{"compound": "amorphous Ga-Zn oxide (Ga:Zn = 2:1)", "system": "Ga atom (bonded to 4 O at 1.79 to 1.95 Å), defect-free, quenched sample 1", "method": "HSE06 on r2SCAN geometries", "remark": "such values missed their lab check; a learned potential made the glass", "⁷¹Ga quadrupolar coupling constant C_Q [MHz]": 16.2}
{"compound": "amorphous InGaZnO4 of low density (5.53 g/cm³)", "system": "Ga atom (bonded to 4 O; 2.70 Å from the defect) at interstitial H (charge -1; as a hydroxyl; nearest metals Zn at 2.5 Å, Zn at 2.5 Å, In at 2.6 Å, Ga at 2.7 Å and Ga at 2.9 Å)", "method": "LAK on r2SCAN geometries", "remark": "such values missed their lab check; a learned potential made the glass; metals trap two of the electrons, and in HSE06 such forms are almost never as stable as charge +1", "⁷¹Ga quadrupolar coupling constant C_Q [MHz]": -9.9}
{"compound": "amorphous indium gallium zinc oxide with an atomic ratio of In:Ga:Zn = 1:2:1", "system": "Ga atom (bonded to 4 O; 3.62 Å from the defect) at an O vacancy (charge 0; the missing O was bonded to 1 In, 1 Ga and 1 Zn; nearest metals Ga at 1.6 Å, Zn at 1.8 Å, In at 2.0 Å, Zn at 3.4 Å and Ga at 3.5 Å)", "method": "HSE06 on r2SCAN geometries", "remark": "such values missed their lab check; a learned potential made the glass", "⁷¹Ga quadrupolar coupling constant C_Q [MHz]": 20.1}
{"compound": "amorphous indium gallium zinc oxide with an atomic ratio of In:Ga:Zn = 1:3:2", "system": "Ga atom (bonded to 4 O; 3.52 Å from the defect) at interstitial H (charge -1; as a hydroxyl; nearest metals Zn at 2.5 Å, In at 2.7 Å, Ga at 2.8 Å, In at 2.8 Å and In at 3.0 Å)", "method": "LAK on r2SCAN geometries", "remark": "such values missed their lab check; a learned potential made the glass; metals trap two of the electrons, and in HSE06 such forms are almost never as stable as charge +1; includes a lasting rearrangement of the glass", "⁷¹Ga quadrupolar coupling constant C_Q [MHz]": -11.1}
{"compound": "amorphous In-Ga-O with In:Ga = 1:5", "system": "Ga atom (bonded to 4 O at 1.82 to 1.91 Å), pristine, quenched model 2", "method": "r²SCAN", "remark": "such values missed their lab check; a learned potential made the glass", "⁷¹Ga quadrupolar coupling constant C_Q [MHz]": 13.3, "asymmetry parameter η of the electric field gradient tensor": 0.17}
{"compound": "amorphous indium gallium zinc oxide with an atomic ratio of In:Ga:Zn = 2:1:1", "system": "Ga atom (bonded to 4 O; 3.54 Å from the defect) at interstitial H (charge +1; as a hydroxyl; nearest metals In at 2.4 Å, In at 2.5 Å, Ga at 2.6 Å, In at 2.8 Å and In at 3.0 Å)", "method": "LAK on r2SCAN geometries", "remark": "such values missed their lab check; a learned potential made the glass", "⁷¹Ga quadrupolar coupling constant C_Q [MHz]": 16.5}
{"compound": "amorphous-phase Ga₂O₃", "system": "Ga atom (bonded to 4 O at 1.86 to 1.91 Å), pristine, quenched model 4", "method": "r2SCAN with semicore states", "remark": "such values missed their lab check; a learned potential made the glass; the sign means little, as η is near 1", "⁷¹Ga quadrupolar coupling constant C_Q [MHz]": 20.4}
{"compound": "amorphous indium gallium zinc oxide with an atomic ratio of In:Ga:Zn = 5:1:3", "system": "Ga atom (bonded to 5 O; 3.75 Å from the defect) at interstitial H (charge -1; as a hydroxyl; nearest metals Zn at 2.4 Å, In at 2.6 Å, In at 2.7 Å, In at 2.7 Å and In at 2.8 Å)", "method": "r²SCAN", "remark": "such values missed their lab check; a learned potential made the glass; it may ionize in a larger cell; metals trap two of the electrons, and in HSE06 such forms are almost never as stable as charge +1", "⁷¹Ga quadrupolar coupling constant C_Q [MHz]": -25.4, "asymmetry parameter η of the electric field gradient tensor": 0.29}